Computed values

transition state for the gas-phase protolysis reaction TaHF4 + H2 → TaH2F3 + HF, singlet pathway
functional: ωB97X-D3(BJ)
forming H–F bond length: 1.05 Å
Mayer bond order between the bond-forming H and F atoms: 0.60